{"compound": "Ba3In2O6", "space_group": "I4/mmm", "method": "DFT-HSE06", "calculated least direct gap [eV]": 2.86}
{"compound": "C₆H₄SBr₂", "space_group": "#14", "method": "DFT-HSE06", "calculated band gap [eV]": 3.96}
{"compound": "Ga₂Au₂ZrHf", "space_group": "#187", "method": "r2SCAN+rVV10", "calculated band gap [eV]": 0.00}
{"compound": "rammelsbergite (nickel diarsenide)", "space_group": "#58", "method": "DFT-r2SCAN", "net moment [μB/atom]": 0.00}
{"compound": "Cd₃PdBa₃", "space_group": "#44", "method": "DFT-PBEsol", "volume [Å³/atom]": 33.7}
{"compound": "Ni₅Co₃", "space_group": "#10", "system": "(0 1 2) facet", "method": "DFT-r2SCAN", "remark": "on (012), next to Ni", "barrier to splitting adsorbed CH4 in r2SCAN [eV]": 0.92, "barrier to splitting gaseous CH4 in r2SCAN [eV]": 0.862, "transition-state energy for splitting CH4 in r2SCAN [eV]": 0.86}
{"compound": "ZrCuCsSe₃", "space_group": "#63", "method": "DFT-r2SCAN", "shear modulus [GPa]": 24, "Young's modulus [GPa]": 59}
{"compound": "In₄Pt₄K₃", "space_group": "#217", "system": "(3 1 0) facet", "method": "DFT-r2SCAN", "surface energy [J/m2]": 0.65}
{"compound": "AlGaCu₂Te₄", "space_group": "#82", "method": "derived from a search for surface states (r2SCAN)", "remark": "may differ on a face or cut of like energy", "share of the crystal's semilocal gap that the face keeps [%]": 99}
{"compound": "TiBaN₂", "space_group": "#64", "method": "DFT-r2SCAN", "volume [Å³/atom]": 17.8}
{"compound": "Al₂Co₄FeCr", "space_group": "#166", "system": "(011̄8) facet", "method": "DFT-r2SCAN", "adsorption energy of OH by r2SCAN [eV]": -1.42, "adsorption energy of Cl by r2SCAN [eV]": -1.97, "adsorption energy of Cl less that of OH by r2SCAN [eV]": -0.54}
{"compound": "WTiB", "space_group": "#12", "system": "rich: B", "method": "DFT-r2SCAN", "surface energy of the lowest termination of the easiest face at the B-rich limit [J/m²]": 2.84}
{"compound": "AlPdLu", "space_group": "#189", "method": "DFT-r2SCAN", "density [g/cm³]": 9.03, "energy above competing phases [meV/atom]": 17, "cohesive energy [eV/atom]": 4.91, "states at Fermi level [per eV per atom]": 0.57}
{"compound": "PdGeSb", "space_group": "#198", "method": "r2SCAN+rVV10", "energy of formation [eV/atom]": -0.18}
{"compound": "half-Heusler hafnium nickel tin", "system": "temperature: 300, doping: 20", "method": "scattering in proportion to the density of states in r2SCAN with spin-orbit coupling", "Seebeck coefficient with 10²⁰ electrons per cm³ at 300 K, with scattering in proportion to the density of states [μV/K]": -129, "Seebeck coefficient with 10²⁰ holes per cm³ at 300 K, with scattering in proportion to the density of states [μV/K]": 109}
{"compound": "ZrNa₂S₃", "space_group": "#12", "method": "DFT-r2SCAN", "shear modulus [GPa]": 32, "Young's modulus [GPa]": 78}